At the PET-MAD-S 1.6+D3(BJ) (machine-learned potential) level, orthorhombic Mg$_2$SnSiN$_4$ (P222$_1$, orthorhombic) shows a formation energy of -0.96 eV per atom. At the N12 level, Bi substituting for Sb in Hf3Sb (P1) (1 in 8) (remark: doubtful: it includes the strain energy of another functional's geometry) shows a substitution energy E$_{sub}$ of 1.33 eV. According to optB88-vdW, the point defect $\mathrm{Si_{Sb}}$ in cubic ScNi$_2$Sb (Fm$\bar{3}$m, cubic) (1-in-8 replacement) has a substitution energy E$_{sub}$ of -0.80 eV. At the PBEsol level, rhombohedral Mg$_5$Al$_9$ (R$\bar{3}$m, rhombohedral) shows a density of states N(E) averaged over approximately E$_F$ ± 0.4 eV of 0.417 states/eV per atom. At the HSE12s level, a thin (001)-oriented layer of Se (elemental selenium) (thickness ≈ 11 Å, S substituted for the outermost Se) shows a density of states N(E) averaged over approximately E$_F$ ± 0.2 eV of 0.146 states/eV per atom. According to HSE06, fluorite-type platinum dialuminide(311) surface (Fm$\bar{3}$m, cubic) (7.1 Å thick film) has a calculated E$_g$ of 0.00 eV. Experimentally, bulk PtAl2 (Fm-3m) has a band gap of 0 eV (a metal, no gap). According to BEEF-vdW, the neutral point defect $\mathrm{V_{P}}$ (site 1 of 5) in rhombohedral InGa$_6$P$_5$As$_2$ (R3m, rhombohedral) (42-atom supercell, referenced to the pure elements) (remark: doubtful: it includes the strain energy of another functional's geometry) has an E$_{form}$ of 3.13 eV. According to r²SCAN, the neutral point defect $\mathrm{H_{i}}$ in hexagonal Zr$_2$In (P6$_3$/mmc, hexagonal) (calculated in a cell of 36 atoms) has a density of states N(E) averaged over approximately E$_F$ ± 0.4 eV of 0.911 states/eV per atom. At the PBE0 level, trigonal Mg$_3$La$_3$Cu$_3$As$_5$P (P31m, trigonal) (remark: doubtful: it includes the strain energy of another functional's geometry) shows a mixing energy relative to MgLaCuP$_2$ and MgLaCuAs$_2$ in the P3m1 structure of 4.219 meV per atom. At the PBEsol level, tetragonal LaY$_2$Sc$_2$ (P4/mbm, tetragonal) shows a C$_{33}$ of 63.91 GPa, a C$_{44}$ of 30.81 GPa, a polycrystalline Poisson's ratio ν (Hill average) of 0.270, a polycrystalline longitudinal sound velocity of 3.930 km s⁻¹, a polycrystalline transverse sound velocity of 2.206 km s⁻¹ and an elastic-constant Debye temperature T$_D$ of 236.8 K. According to PET-MAD-S 1.6+D3(BJ) (machine-learned potential), RbK2H2F (I4/mmm, tetragonal) has a C$_{44}$ of 9.79 GPa, a polycrystalline Poisson's ratio ν (Hill average) of 0.226, a polycrystalline longitudinal sound velocity of 4.045 km s⁻¹, a polycrystalline transverse sound velocity of 2.408 km s⁻¹ and an elastic-constant Debye temperature T$_D$ of 284.7 K. According to PBEsol, cubic Ca$_4$Ag$_{16}$Bi$_3$Sb (P$\bar{4}$3m, cubic) has a polycrystalline transverse sound velocity of 1.766 km s⁻¹ and an elastic-constant Debye temperature T$_D$ of 215.5 K. According to HSE06, the (100) surface of CoIn2 (Fddd) (3.9 Å film) (remark: doubtful) has a spin polarization P close to the Fermi level of 10.70 %. According to PBEsol, rhombohedral ScCrAs$_2$ (R$\bar{3}$m, rhombohedral) has a calculated E$_g$ of 0.00 eV. According to r²SCAN, the neutral point defect $\mathrm{Pd_{In}}$ in triclinic Mg$_5$Pd$_4$In$_4$ (P$\bar{1}$, triclinic) (calculated in a cell of 26 atoms) has a mean radial shift ⟨Δr⟩ of the defect's first neighbours (negative if inward) of 0.097 angstrom and a maximum host-atom displacement of 0.422 angstrom. At the r2SCAN+D3(BJ) level, the (001) surface plane of monoclinic SrZrO$_3$ (strontium zirconium trioxide) (C2/c, monoclinic) (11.1 Å thick film) shows an E$_{vac}$ − E$_{VBM}$ of 5.41 eV. At the PET-OMat-S (machine-learned potential) level, trigonal MoVC$_2$ (P$\bar{3}$m1, trigonal) shows a minimum optical phonon frequency ω$_{min}$ at the Γ point (imaginary modes negative) of 179.5 cm⁻¹. According to rVV10, a sheet of Hf2TiSe4Te2 (C2/m) (2 layers) has an electron work function of 5.21 eV. According to PBEsol, monoclinic AgCdGaTe$_3$(010) surface (Cm, monoclinic) (8.9 Å thick film) has a surface energy γ of 0.25 J m-2. At the SG4 level, monoclinic Ba$_6$PdN (C2/m, monoclinic) shows a density of states N(E) averaged over approximately E$_F$ ± 0.4 eV of 1.056 states/eV per atom. At the PBEsol level, SrScAgSSe2 (Cmcm) shows a polycrystalline transverse sound velocity of 2.449 km s⁻¹ and an elastic-constant Debye temperature T$_D$ of 289.0 K. At the optB88-vdW level, the (110) surface of NbO (Pm-3m) (6.9 Å film) shows an electron work function of 3.31 eV. According to DD-PBE0, Cd substituting for In in La3InO6 (Cmc21) (1 in 4) has a calculated occupied-unoccupied gap of 2.636 eV, a total magnetic moment per cell of 1 μ_B and a largest on-site spin moment of 0.626 μ_B. At the r²SCAN level, hexagonal Y$_3$RuGa$_3$Ge$_2$(10$\bar{1}$0) surface (P$\bar{6}$2m, hexagonal) (17.9 Å thick film) shows an avg. NN distance r$_{NN}$ of 2.721 angstrom, a separation of the film's two opposite outermost atomic planes of 16.70 angstrom and a minimum nearest-neighbour distance of 2.601 angstrom.